Calculated properties

CH3CC adsorbed on the Si-terminated NbSi2(10-12) surface; optB88-vdW//rev-vdW-DF2 (remark: the same calculation in rev-vdW-DF2 missed its lab check); formation energy referenced to gas-phase CH4 and H2: 2.55 eV
CH2 adsorbed on Mo(110); RPBE//rev-vdW-DF2 (remark: the same calculation in rev-vdW-DF2 missed its lab check); formation energy referenced to gas-phase CH4 and H2: 0.71 eV
atomic N adsorbed on Al-terminated RuAl(100); r2SCAN+rVV10//rev-vdW-DF2 (remark: the same calculation in rev-vdW-DF2 missed its lab check); formation energy referenced to gas-phase NH3 and H2: 0.46 eV
molecular N2 at an interstitial site in a-In-Ga-O (In:Ga atomic ratio 1:1), at a site beside a void where it rests at charge 0 as an N2 molecule, with N bonded to no metal, and N bonded to no metal, Fermi level at the conduction band minimum, against N2 gas; DD-PBE0 (remark: a learned potential made the glass; not checked against measurements; without dispersion; one site in one model); E_form, charge state 0: 1.51 eV
SiHSiH/Rh(111); RPBE//rev-vdW-DF2 (remark: the same calculation in rev-vdW-DF2 missed its lab check; some starts fell apart, so it may be short-lived); formation energy referenced to gas-phase SiH4 and H2: -2.35 eV
Mo(NH3)(CO)2(ads) on β-Mo2N(001) (Mo/N-term.); optB88-vdW//rev-vdW-DF2 (remark: the same calculation in rev-vdW-DF2 missed its lab check; the surface itself rearranges); energy of formation from Mo(s), CH4(g), H2O(g), NH3(g) and H2(g): 0.96 eV
SiN(CH3)2 adsorbate on IrSi(011) with Si termination, indexed with axes b < a < c; RPBE//rev-vdW-DF2 (remark: the same calculation in rev-vdW-DF2 missed its lab check); formation energy (gas-phase reference states: CH4, NH3, SiH4, H2): 1.37 eV
Al(N(CH3)2)(acac) adsorbed on Al/Ni-terminated NiAl(110), acac: acetylacetonate; rev-vdW-DF2 (remark: this method missed its lab check); energy of formation from Al(s), CH4(g), H2O(g), NH3(g) and H2(g): 3.13 eV
O interstitial in amorphous In-Ga-Zn-O (In:Ga:Zn = 3:2:1), at a site where it rests at charge 0 as a peroxide ion, with O bonded to In at 2.35 Å, In at 2.38 Å, In at 2.44 Å, and O bonded to In at 2.13 Å, In at 2.17 Å, In at 2.43 Å, Fermi level at the conduction band minimum, against ½O2; DD-PBE0 (remark: a learned potential made the glass; not checked against measurements, and a related check on crystals missed; one site in one model); E_form, charge state 0: 1.20 eV; E_form, charge state -2: -1.64 eV
atomic Ru adsorbed on Ru/Si-terminated CsCl-type RuSi(110); optB88-vdW//rev-vdW-DF2 (remark: the same calculation in rev-vdW-DF2 missed its lab check); ΔEf (reference: Ru(s)): 1.77 eV
COOH adsorbed on Al/Co-terminated CoAl(110); RPBE//rev-vdW-DF2 (remark: the same calculation in rev-vdW-DF2 missed its lab check); formation energy taking H2O(g), CH4(g) and H2(g) as reference states: 1.80 eV
O-site F dopant in amorphous InGaZnO (In/Ga/Zn = 2/3/1), at an O site originally bonded to Ga at 1.91 Å, Zn at 1.95 Å, Zn at 1.98 Å, In at 2.20 Å, Fermi level at the conduction band minimum, against ½F2 and ½O2; HISS (remark: a learned potential made the glass; not checked against measurements; one site in one model; the ion has left its site, so it's more like an interstitial near a neutral vacancy); E_form, charge state -1: 0.32 eV